Calculated properties

| crystal | system | functional | remark | Ru 3d5/2 initial-state shift vs. Ru bound to 4 O in RuO$_{4}$(g) [eV] |
|---|---|---|---|---|
| bare InP (110) substrate | Ru atom (bonded to 4 O) of intact adsorbed RuO4, adsorbed at a surface density of 0.68 × 10¹⁴ per cm² | r2SCAN ΔSCF on r2SCAN+rVV10 geometries | not checked against measurements; partly dissociated, with a bond stretched by over 18%; at best metastable, as a reacted form is lower; less sure for a transition metal in a compound | -5.27 |